Simulation summary

a collision-limit estimate on r2SCAN-D4//PBE0-D3(BJ) run on gas-phase reaction SCl → S + Cl (remark: not checked against measurements) finished: log10 of an upper bound on the high-pressure rate constant in s⁻¹ (200 °C) = -17.8, log10 of an upper bound on the high-pressure rate constant in s⁻¹ (300 °C) = -12.1, log10 of an upper bound on the high-pressure rate constant in s⁻¹ (400 °C) = -8.1
rev-vdW-DF2//r2SCAN+rVV10 run on clean anatase TiO2 (101) slab, ligand transfer O* + Hacac → O-H* + acac*, which hands acac to a top Ti atom (originally bonded to 5 O), 1.55 nm^2 surface supercell (remark: not checked against measurements) finished: adsorption energy before reaction (negative if bound) = -1.08 eV, reaction energy (from the separated reactants to the product) = -1.19 eV
PBE0-D3(BJ)//ωB97X-D3(BJ) run on gas-phase oxidative addition Ru(C2H5)Cp(CO) + CH4 → RuH(C2H5)(CH3)Cp(CO) (remark: the same calculation in ωB97M-V missed its lab check on activation energies; a lower saddle may exist) finished: transition-state enthalpy at 298 K (relative to the separated reactants, singlet path, step 2 of 2) = 67.5 kJ/mol
rev-vdW-DF2 run on Al(iPr-amd)Cl adsorbed on Al/Co-terminated CoAl(110), iPr-amd: N,N'-diisopropylacetamidinate (remark: this method missed its lab check; the program warned about an electronic state) finished: formation energy (against Al(s), CH4(g), NH3(g), HCl(g) and H2(g)) = 2.26 eV
r2SCAN+rVV10 run on reconstructed fluorinated wurtzite ZnO(10-10) surface bearing F, after replacement of 2.2 O atoms per nm² with 2 F each, 1.34 nm^2 surface supercell (remark: a rebuilt layer, which a real surface needn't reach) finished: shift of the vacuum level from the unmodified surface (against the potential deep in the slab) = 0.13 eV
ωB97X-D3(BJ) run on gaseous SbOF⁻, doublet, anion of: fluorooxoantimony finished: zero-point energy = 0.094 eV
r2SCAN run on cassiterite (O2Sn), interstitial Ti atom (Ti_i) finished: Bader charge of the Ti atom (defect charge +4) = 2.30 e, Bader charge of the Ti atom (defect charge +3) = 2.01 e
B2GP-PLYP-D3(BJ)//ωB97X-D3(BJ) run on the gas-phase dissociative ionization e⁻ + As(SiH3)2 → As(SiH3)⁺ (rearranged) + SiH3 + 2 e⁻ (remark: not checked against measurements) finished: thermochemical threshold energy at 0 K = 10.93 eV
RPBE//rev-vdW-DF2 run on the reaction SiBr2CH3* → CH3* + SiBr2* on Si-terminated C49-TiSi2(021) (axes a < c < b) (remark: not checked against measurements) finished: reaction energy (each species adsorbed separately) = -0.21 eV
r2SCAN+rVV10 run on slab model of the orthorhombic Pbcn Hf0.5Zr0.5O2 (111) surface (free-standing, 4 cation layers), bare slab with cations ordered in alternating Hf and Zr planes, Miller indices for a 4.9 × 5.7 × 5.2 Å cell (remark: not checked against measurements) finished: energy of the crystal that it was cut from relative to the bulk monoclinic (P21/c) phase = 131.9 meV per cation
r2SCAN run on SiGe (space group F-43m) doped with Al to 1.5×10²¹ cm⁻³ (6.25% substitution of Ge), ordered alloy, periodically repeated neutral dopants, lattice constants fixed at the undoped r2SCAN values, no SOC (remark: not checked against measurements) finished: band velocity relative to the undoped band's (corrected for the array's band folding, at the Fermi surface) = 0.98, spectral weight kept by the unfolded band (at the Fermi surface) = 84 %, share of the band on Al (at the Fermi surface) = 4.9 %, share of the band on the replaced atom before doping (at the Fermi surface) = 3.7 %
CCSD(T)//ωB97X-D3(BJ) run on SiF3⁺ + SiF3 + 2e⁻ channel in electron ionization of gaseous Si2F6, parent molecule: hexafluorodisilane (remark: not checked against measurements) finished: thermochemical threshold energy at 0 K = 12.79 eV
rev-vdW-DF2 run on elementary step CH3I* → CH3* + I* at the Al/Rh-terminated (110) surface of RhAl (remark: this method missed its lab check) finished: activation barrier from the adsorbed reactant = 0.69 eV, energy of the transition state relative to the gas-phase reactant = -0.23 eV
r2SCAN run on Ag8Ca3 [Im-3m], crystal structure from r2SCAN finished: mean Fermi velocity = 5.86 ×10⁵ m/s
r2SCAN molecular dynamics run on rearranged form of amorphous Si3N4 with NH2 and NH, one impact of a neutral 15 eV Ar atom, incident along the normal, on a line that passes 1.12 Å from N 4.2 Å below the top and 0.41 Å from Si 5.2 Å below the top, slab at 0 K, depths below the host's highest atom, negative above it (remark: one trajectory, not a mean; a learned potential made the glass) finished: depth of the projectile (at 1.3 fs) = -1.07 Å, depth of the projectile (at 8.8 fs) = -0.43 Å, depth of the projectile (at 16.3 fs) = 0.20 Å, depth of the projectile (at 23.8 fs) = 0.83 Å, depth of the projectile (at 31.3 fs) = 1.46 Å, depth of the projectile (at 38.8 fs) = 2.07 Å
r2SCAN + Boltzmann transport with a constant relaxation time run on SnTa3S6 [P63/mcm], r2SCAN structure (remark: this method missed its lab check on Hall coefficients for a constant mean free path; so anisotropic that a polycrystal's value can lie far from the mean) finished: ordinary weak-field Hall coefficient at 295 K (negative if electron-like) (field along a) = 6.35 ×10⁻¹⁰ m³/C, ordinary weak-field Hall coefficient at 295 K (negative if electron-like) (field along c) = 14.3 ×10⁻¹⁰ m³/C, ordinary weak-field Hall coefficient at 295 K (negative if electron-like) (averaged over directions) = 9.01 ×10⁻¹⁰ m³/C